Calculated properties

| Formula | Symmetry | Method | Result |
|---|---|---|---|
| K1 Na1 O6 | P-1, no. 2 | r2SCAN shifted to the HSE06 gap | refractive index at 589 nm 1.48; direct absorption at 589 nm 14 per μm |
| C14H18N2S6 | P-1, no. 2 | r2SCAN+rVV10 shifted to the HSE06 gap | refractive index at 589 nm 3.06 |
| As1 Cd1 Fe2 O4 | C2/c, no. 15 | r2SCAN+U shifted to the HSE06 gap | refractive index at 589 nm 2.02 |
| Ag2 S8 U3 | C2/m, no. 12 | r2SCAN+rVV10 shifted to the HSE06 gap | refractive index at 589 nm (at 16° from a) 3.04; refractive index at 589 nm (along b) 3.13; refractive index at 589 nm (at 22° from c) 3.45 |